According to PET-OMat-S (machine-learned potential), Ca3Cd2Sb4 (C2/m) (remark: without LO-TO splitting) has a maximum zone-center phonon frequency (no LO-TO splitting) of 178 1/cm. According to EAM (force field), Ti3Ag (Pm-3n) (-3% biaxial strain in the (001) plane) (remark: without LO-TO splitting) has a maximum zone-center phonon frequency (no LO-TO splitting) of 427 1/cm.